DFT results

With r2SCAN+rVV10, we obtain for Hg3Tl2PoTe3 (space group P-1) a volumetric mass density of 9.05 g/cc, a ΔE vs. competing phases of 1 meV/atom and a cohesive energy per atom of 2.09 eV atom⁻¹.
Calculations on NiAs2S4 (space group C2/m) with r2SCAN+rVV10 yield a volumetric mass density of 3.96 g/cc, a ΔE vs. competing phases of 41 meV/atom and a cohesive energy per atom of 3.58 eV atom⁻¹.
With r2SCAN+rVV10, we obtain for CoZn3Te5 (space group Pmma) a volumetric mass density of 6.32 g/cc, a ΔE vs. competing phases of 112 meV/atom, a cohesive energy per atom of 2.81 eV atom⁻¹ and a D(EF) of 0.23 per eV per atom.
With DFT (r2SCAN), we obtain for Al4BeRh3Fe2 (space group P4/mmm) a volumetric mass density of 7.23 g/cc, a ΔE vs. competing phases of 65 meV/atom, a cohesive energy per atom of 5.11 eV atom⁻¹ and a D(EF) of 0.32 per eV per atom.
Calculations on Sr2YAlO5 (space group P21/m) with DFT (r2SCAN) yield a volumetric mass density of 4.67 g/cc, a ΔE vs. competing phases of 57 meV/atom and a cohesive energy per atom of 6.16 eV atom⁻¹.
With DFT (r2SCAN), we obtain for Li16FeTi6NbSi8O41 (space group Pm) a volumetric mass density of 3.20 g/cc, a ΔE vs. competing phases of 26 meV/atom and a cohesive energy per atom of 5.79 eV atom⁻¹.
Calculations on AgKC (space group C2/m) (spin-paired calculation) with DFT (r2SCAN) yield a volumetric mass density of 3.49 g/cc, a cohesive energy per atom of 3.45 eV atom⁻¹ and a D(EF) of 0.043 per eV per atom.
Calculations on Ga5Ge3 (space group P2/m) (spin-paired calculation) with DFT (r2SCAN) yield a volumetric mass density of 5.49 g/cc, a cohesive energy per atom of 3.19 eV atom⁻¹ and a D(EF) of 0.183 per eV per atom.
Calculations on SnPdFe2 (space group P3m1) with DFT (r2SCAN) yield a volumetric mass density of 8.78 g/cc, a ΔE vs. competing phases of 51 meV/atom, a cohesive energy per atom of 4.37 eV atom⁻¹ and a D(EF) of 0.50 per eV per atom.
Calculations on NbHf2Co2N5 (space group P1) with DFT (r2SCAN) yield a volumetric mass density of 9.70 g/cc, a ΔE vs. competing phases of 77 meV/atom and a cohesive energy per atom of 6.34 eV atom⁻¹.
Calculations on Be2N (space group P-3m1) with DFT-PBEsol yield a volumetric mass density of 2.19 g/cc, a ΔE vs. competing phases of 469 meV/atom and a D(EF) of 0.30 per eV per atom.
With DFT (r2SCAN), we obtain for PdCuO2 (space group Pmm2) a volumetric mass density of 7.20 g/cc, a cohesive energy per atom of 4.10 eV atom⁻¹ and a D(EF) of 0.213 per eV per atom.
With DFT (r2SCAN), we obtain for CoZn2CaTe4 (space group R-3m) a volumetric mass density of 5.71 g/cc, a ΔE vs. competing phases of 238 meV/atom, a cohesive energy per atom of 2.91 eV atom⁻¹ and a D(EF) of 0.21 per eV per atom.
Calculations on Co4Cu3O7 (space group P3m1) with r2SCAN+U yield a volumetric mass density of 6.32 g/cc and a ΔE vs. competing phases of 36 meV/atom.
With DFT (r2SCAN), we obtain for NaCaNbSiO6 (space group R3) a volumetric mass density of 4.48 g/cc, a ΔE vs. competing phases of 92 meV/atom and a cohesive energy per atom of 6.05 eV atom⁻¹.
Calculations on Ni2Bi2S5 (space group P21/m) with r2SCAN+rVV10 yield a volumetric mass density of 6.33 g/cc, a ΔE vs. competing phases of 82 meV/atom, a cohesive energy per atom of 3.76 eV atom⁻¹ and a D(EF) of 0.06 per eV per atom.
Calculations on Bi5Ga3 (space group P2/m) with r2SCAN+rVV10 yield a volumetric mass density of 8.97 g/cc, a ΔE vs. competing phases of 15 meV/atom, a cohesive energy per atom of 2.71 eV atom⁻¹ and a D(EF) of 0.24 per eV per atom.
With DFT (r2SCAN), we obtain for TcLaNa13KSi4O20 (space group P1) a volumetric mass density of 3.09 g/cc, a ΔE vs. competing phases of 63 meV/atom and a cohesive energy per atom of 4.81 eV atom⁻¹.
With r2SCAN+rVV10, we obtain for PdCuCl4 (space group P21/c) a volumetric mass density of 4.07 g/cc and a cohesive energy per atom of 3.02 eV atom⁻¹.
With DFT (r2SCAN), we obtain for Pa2Se3 (space group Pnma) a volumetric mass density of 9.27 g/cc, a ΔE vs. competing phases of -24 meV/atom, a cohesive energy per atom of 5.66 eV atom⁻¹ and a D(EF) of 0.43 per eV per atom.
Calculations on VCoO3 (space group P-1) with r2SCAN+U yield a volumetric mass density of 5.21 g/cc and a ΔE vs. competing phases of 15 meV/atom.
Calculations on TiRu2O7 (space group P21212) with r2SCAN+rVV10 yield a volumetric mass density of 5.78 g/cc, a ΔE vs. competing phases of 3 meV/atom, a cohesive energy per atom of 5.59 eV atom⁻¹ and a D(EF) of 0.06 per eV per atom.
With DFT (r2SCAN), we obtain for GaMnSi (space group P4/mmm) a volumetric mass density of 6.08 g/cc, a ΔE vs. competing phases of 74 meV/atom, a cohesive energy per atom of 3.73 eV atom⁻¹ and a D(EF) of 0.35 per eV per atom.
With DFT (r2SCAN), we obtain for FeCrAs (space group P-62m) a volumetric mass density of 6.97 g/cc, a ΔE vs. competing phases of 127 meV/atom, a cohesive energy per atom of 3.82 eV atom⁻¹ and a D(EF) of 0.70 per eV per atom.